Calculated properties

LDA run on Ga3ZnY3Ge2 (P-62m), (10-10) surface, 18.3 Å film (remark: doubtful: it includes the strain energy of another functional's geometry) finished: E_surf = 1.26 J/m²
MACE-MPA-0 (machine-learned potential) run on Sc8Te5S3Se2 (P1) finished: transverse acoustic velocity vT in polycrystalline form = 2.617 km s⁻¹, ΘD (elastic) = 298.1 K
r2SCAN run on Hf2FeIn (P4/mmm), (110) surface, 6.4 Å film (remark: doubtful) finished: DOS near EF (about ±0.2 eV) = 0.876 states/eV per atom
r2SCAN run on Pd2B (Pnnm), Mo dopant on a Pd site, 1 in 16 finished: lattice constant a = 4.780 angstrom, b lattice parameter = 5.060 angstrom, unit cell dimension c = 3.161 angstrom, average distance from the impurity site to the 3 nearest atoms = 2.139 angstrom, change in average atomic volume = 0.397 %
SOGGA run on SnCuCa (P4/nmm), (100) surface, 8.9 Å film finished: work function = 3.65 eV
r2SCAN run on RuTa5 (C2/m), (100) surface, 14.5 Å film finished: E_surf = 3.32 J/m²
HSE06 run on NiPtCo2 (I4/mmm), (100) surface, 3.6 Å film (remark: doubtful: the cells may be in different spin or electronic states, so their differences needn't come from the stated change) finished: DOS near EF (about ±0.2 eV) = 0.307 states/eV per atom, degree of spin polarisation around EF = -4.55 %, highest spin magnetic moment among all atomic sites = 2.442 μ_B
r2SCAN run on Ru2MgGe2 (I4/mmm), (100) surface, 8.4 Å film finished: work function = 4.51 eV